DFT results

1. bare Ru(101̄0) surface, reaction HfCl4 → HfCl3* + Cl* at a full inhibitor layer of aniline (bound by aniline → C6H6N* + ½ H2; 3.3 per nm²), less one molecule per cell,, 0.92 nm² cell: optB88-vdW//r²SCAN+rVV10 (remark: not checked against measurements; its electronic state is in doubt; r2SCAN+rVV10's magnetism here may be an artefact) transition-state energy (relative to the separated reactants) -1.15 eV, activation barrier (from the adsorbed state) 0.45 eV, shift of the transition-state energy by the inhibitor (inhibited less uninhibited surface, each at its best site) 2.45 eV, reaction energy (from the separated reactants to the adsorbed products) -2.08 eV
2. bare W(110) surface, reaction [C2H6N]* + HfI4 → I* + [C2H6N]HfI3 at a full inhibitor layer of bis(dimethylamino)dimethylsilane (bound by SiMe2(NMe2)2 → SiC4H12N* + C2H6N*; 1.3 per nm²), 1.48 nm² cell, gas at 10 Pa: transition-state theory on optB88-vdW//r²SCAN+rVV10 (remark: not checked against measurements; with estimated vibrations) log10 of the rate constant of desorption of the gaseous product in s⁻¹ (250 °C) 11.5
3. Cl-covered Cu(100) (θ = 0.5 ML, fourfold hollow, c(2×2)), reaction HfCl4 → HfCl4 (which only trades Cl with the surface, and is left with no bond to it), 1.01 nm² cell: r²SCAN+rVV10 Bader charge of the reacting Cu atom at the transition state 0.22 e, Bader charge of the reacting Hf atom at the transition state 2.41 e, Bader charge of the reacting Cl atom at the transition state -0.64 e
4. amorphous SiO₂ surface with an OH density of 4.1 nm⁻² and chemisorbed O-Co(C₅H₅)* formed when cobaltocene reacts at O-H* and releases CpH, reaction Co(C5H5)* + H2 → CoH* + CpH, 1.45 nm² cell, gas at 10 Pa: transition-state theory on HSE06-D3(BJ)//r²SCAN+rVV10 (remark: not checked against measurements; a spin crossing wasn't calculated; one patch of a glass that a learned potential made; the precursor's own reaction is doubtful; the slab has a lower form) Arrhenius activation energy of the reaction from the adsorbed state (250 °C) 0.89 eV, log10 of the rate constant of the reaction from the adsorbed state in s⁻¹ (250 °C) 3.5, log10 of the reverse rate constant in s⁻¹ (250 °C) 10.4, log10 of the forward rate per site in s⁻¹, ignoring the reverse reaction (250 °C) -8.1
5. bare TiN(100) slab, H2 adsorbed on a full inhibitor layer of trimethoxy(phenyl)silane (bound by SiPh(OMe)3 → SiC8H11O2* + CH3O*; 1.1 per nm²), 1.78 nm² cell: r²SCAN+rVV10 shortest distance from the molecule's H to the surface's Ti 2.18 Å, net Bader charge of the adsorbed molecule -0.02 e
6. amorphous HfO₂ surface with an OH density of 6.7 nm⁻², reaction [C4H9S]* + InMe3 → Me* + [C4H9S]InMe2 (InMe3 = trimethylindium) at a full inhibitor layer of butanethiol (bound by BuSH + OH* → C4H9S* + H2O; 3.3 per nm²), less one molecule per cell,, 1.19 nm² cell, gas at 10 Pa: transition-state theory on ωB97M-V//r²SCAN+rVV10 (remark: not checked against measurements; no saddle was found; one patch of a glass that a learned potential made; the products lie above the transition state; with estimated vibrations) log10 of the net rate per site in s⁻¹, ignoring competing reactions (150 °C) -15.9, log10 of the net rate per site in s⁻¹, ignoring competing reactions (250 °C) -11.8, log10 of the net rate per site in s⁻¹, ignoring competing reactions (350 °C) -9.0